Simulation summary

[r²SCAN] PdRhMg4 (space group F-43m): energy of formation = -0.5 eV/atom
[r2SCANh] BiLuS3 (space group Pnma): energy of formation = -1.4 eV/atom
[r²SCAN] PtOsRe8 (space group Pm): energy of formation = -0.1 eV/atom
[r²SCAN] Ca2FePdH6 (space group C2/m): energy of formation = -0.5 eV/atom
[r2SCAN+U] Fe2Be2GeSiO8 (space group R3): energy of formation = -2.4 eV/atom
[LDA] GaCu2Y (space group Fm-3m): energy of formation = -0.4 eV/atom
[r²SCAN] GaK3Cs4As2 (space group C2/m): energy of formation = -0.4 eV/atom
[r2SCAN+U] Ni2TeO3F2 (space group Pnma): energy of formation = -1.7 eV/atom
[r²SCAN] Sn3Ba5 (space group I4/mcm): energy of formation = -0.8 eV/atom
[r2SCAN+rVV10] HgLi2Te2 (space group Fdd2): energy of formation = -0.7 eV/atom
[r2SCAN+rVV10] In2TlKTe4 (space group I422): energy of formation = -0.7 eV/atom
[HSEsol] RbNaAl2Te4 (space group P4/mcc): energy of formation = -0.9 eV/atom
[r2SCAN+rVV10] Ti6Ru6GeAsP4 (space group P-62m): energy of formation = -1.0 eV/atom
[r²SCAN] Ti3N2 (space group P-3m1): energy of formation = -1.6 eV/atom
[r2SCAN+rVV10] VO5As (space group P4/n): energy of formation = -1.9 eV/atom
[HSE] LaBaSbSe (space group R3m): energy of formation = -1.8 eV/atom
[r²SCAN] W5B2C4 (space group P63/mmc): energy of formation = -0.2 eV/atom
[r²SCAN] NbAl4 (space group I4/m): energy of formation = -0.3 eV/atom
[r²SCAN] AlBe2LiS4 (space group P21/c): energy of formation = -1.3 eV/atom
[HSE] Pt2PdSe3 (space group Pccm): energy of formation = -0.4 eV/atom
[r²SCAN] Zr5N4 (space group I4/m): energy of formation = -1.8 eV/atom
[r2SCANh] Ti9SiO20 (space group Cmmm): energy of formation = -3.3 eV/atom
[r2SCANh] Ti4Cu3Na5O12 (space group C2/m): energy of formation = -2.4 eV/atom
[r2SCAN+rVV10] InK5Se4 (space group Pbca): energy of formation = -1.2 eV/atom